Computed values

r2SCAN meta-GGA predicts that Ca2PtSe in No. 123 has a hole conductivity effective mass (directional harmonic mean) of 0.320 mₑ. MGGAC predicts that Ba3Ti2O7 in I4/mmm (remark: doubtful) has a hole conductivity effective mass (directional harmonic mean) of 5.236 mₑ. r2SCAN meta-GGA gives ordered K0.5Na0.5CsSe in No. 99 a hole conductivity effective mass (directional harmonic mean) of 1.783 mₑ and a median of the optical transition energies of 5.329 eV. TASK predicts that ordered AlAs0.5P0.5 in No. 160 has a hole conductivity effective mass (directional harmonic mean) of 0.376 mₑ. r2SCAN meta-GGA predicts that Li2BiSbSe4 in P2/m has a hole conductivity effective mass (directional harmonic mean) of 0.814 mₑ. r2SCAN meta-GGA predicts that Pb3MgS3Se in No. 160 has a hole conductivity effective mass (directional harmonic mean) of 0.214 mₑ. HISS predicts that Sr2Ca2Mg2Sb2AsP in Cm has a hole conductivity effective mass (directional harmonic mean) of 0.353 mₑ and a Sr2Ca2Mg2AsP3–Sr2Ca2Mg2Sb3As mixing energy (Cm endmembers as reference) of 23.02 meV per atom. DFT-LDA predicts that Sr3ZnN2O in P4/mmm has a hole conductivity effective mass (directional harmonic mean) of 0.655 mₑ, a Hill shear modulus of 49.03 GPa, a VRH-averaged elastic modulus E of 124.1 GPa, a C11 of 154.3 GPa and a C12 of 49.35 GPa. DFT-LDA gives MgGe2Zn2O5 in No. 160 (remark: doubtful: the gap is so narrow that the bands may be inverted) a hole conductivity effective mass (directional harmonic mean) of 0.726 mₑ. MGGAC predicts that Al7As3Sb4 in No. 160 has a hole conductivity effective mass (directional harmonic mean) of 0.370 mₑ. AM05 predicts that Rb2PdCl4 in No. 123 (remark: doubtful) has a hole conductivity effective mass (directional harmonic mean) of 5.046 mₑ. DFT (PBEsol) gives Cu2ZnI4 in No. 121 a hole conductivity effective mass (directional harmonic mean) of 0.531 mₑ, a Hill shear modulus of 12.87 GPa, a VRH-averaged elastic modulus E of 32.77 GPa, a C11 of 34.40 GPa and a C12 of 18.43 GPa. r2SCAN+D3(BJ) gives CsNaGe2H6 in Pm (remark: doubtful) a hole conductivity effective mass (directional harmonic mean) of 1.342 mₑ. DFT (PBEsol) gives Cu2HgBr2I2 in No. 1 a hole conductivity effective mass (directional harmonic mean) of 0.471 mₑ, a Hill shear modulus of 8.49 GPa, a VRH-averaged elastic modulus E of 22.22 GPa, a Hill-averaged Poisson ratio of 0.309 and a longitudinal sound velocity v_l (polycrystalline) of 2.272 km/s. DFT (PBEsol) predicts that ZnSc2SnN4 in I-4 (remark: doubtful) has a hole conductivity effective mass (directional harmonic mean) of 2.145 mₑ. r2SCAN meta-GGA predicts that MgBeSi2As4 in No. 82 has a hole conductivity effective mass (directional harmonic mean) of 0.271 mₑ. r2SCAN meta-GGA predicts that Cs2SrSn2Se4 in No. 12 (remark: doubtful) has a hole conductivity effective mass (directional harmonic mean) of 0.612 mₑ. r2SCAN+D3(BJ)-ATM gives K2YTlI6 in No. 146 a hole conductivity effective mass (directional harmonic mean) of 1.458 mₑ. DFT-LDA predicts that KRb2Sc3Te6 in No. 8 (remark: doubtful) has a hole conductivity effective mass (directional harmonic mean) of 0.293 mₑ. HSE06 hybrid DFT predicts that K2AlO2F in No. 164 (remark: doubtful) has a hole conductivity effective mass (directional harmonic mean) of 4.696 mₑ. r2SCAN+D3(BJ) gives Lu4N2TeSSe in No. 8 (remark: doubtful) a hole conductivity effective mass (directional harmonic mean) of 0.429 mₑ. BLYP predicts that CaIn2O4 in No. 63 (remark: doubtful) has a hole conductivity effective mass (directional harmonic mean) of 2.024 mₑ. DFT-LDA gives CsIBr2 in No. 194 a hole conductivity effective mass (directional harmonic mean) of 1.458 mₑ. BLYP gives Al7P2As3Sb2 in R3m a hole conductivity effective mass (directional harmonic mean) of 0.290 mₑ.